Computed values

Compound, Space group, Case, Functional, Remark, Result
YZnIn2, #123, "neutral In-site vacancy, vs. pure elements, 32 atoms/cell", PBEsol, -, energy of formation 1.66 eV
TiCr2, Fd-3m, "Ir substituting for Cr, 1 in 16", PBEsol, -, density of electronic states g(E) within roughly 0.4 eV on either side of the Fermi level 0.732 states/eV per atom
MnNi3Zn2, #164, "(10-10) surface plane, 3.5 Å slab", r2SCAN, -, E_surf 2.01 J/m2
Zr2PdGa, #123, -, PBEsol, -, density of electronic states g(E) within roughly 0.2 eV on either side of the Fermi level 0.656 states/eV per atom
SiGe2N4, #11, "(010) surface plane, 4.5 Å slab", r2SCAN, -, ionization energy 6.19 eV
Pd5SnGe, #123, "neutral Pd-site vacancy (11-fold site), vs. pure elements, 28 atoms/cell", r2SCAN+D3(BJ)-ATM, -, energy of formation 1.52 eV
ZrWCoSi2, #119, -, HSE06, -, density of electronic states g(E) within roughly 0.2 eV on either side of the Fermi level 0.330 states/eV per atom; spin polarisation in the vicinity of the Fermi level 0.52 %; largest atomic spin magnetic moment 1.905 Bohr magnetons
V7Ge, #200, "Al substitutional on Ge, sublattice concentration 1/4", r2SCAN, -, density of electronic states g(E) within roughly 0.4 eV on either side of the Fermi level 1.028 states/eV per atom
LaIn2Sn, #123, "Ba substitutional on La, sublattice concentration 1/8", HSE06, -, density of electronic states g(E) within roughly 0.4 eV on either side of the Fermi level 0.428 states/eV per atom
Hf2TaC2N, #156, "(11-20) surface plane, 9.6 Å slab", r2SCAN, -, density of electronic states g(E) within roughly 0.2 eV on either side of the Fermi level 0.319 states/eV per atom
La6AgGa, #139, "(100) surface plane, 5.3 Å slab", HSE06, -, work function φ 2.85 eV
SrB2C2, I4/mcm, -, HISS, -, computed bandgap energy 1.14 eV
UNi4In, #216, -, HSE06, -, density of electronic states g(E) within roughly 0.4 eV on either side of the Fermi level 0.565 states/eV per atom
Na3Cu3P2S8, P1, -, PBEsol+D3, -, me* 0.33 m_e
AgAuAl2, #2, -, MS1, doubtful: it includes the strain energy of another functional's geometry, formation energy from the elements -0.35 eV per atom
Nb5W2, #139, "neutral Nb-site vacancy (site 1 of 3), W-rich case, periodic cell with 35 atoms", r2SCAN, -, energy of formation 2.98 eV